DFT results

freestanding Hf0.5Zr0.5O2 membrane with (100) faces and 6 cation layers, derived from the monoclinic P21/c polymorph, 2 additional O incorporated as peroxide at each surface, cell area 27 Å², Hf and Zr on alternating atomic planes by r²SCAN+rVV10 (remark: not checked against measurements) => surface stress f along the 5.21 Å cell axis (f > 0 for tension) 0.63 N/m, in-plane surface stress normal to the 5.21 Å lattice vector (positive = tensile) 1.36 N/m, abs. shear surface stress (along the 5.21 Å cell axis) 0.00 N/m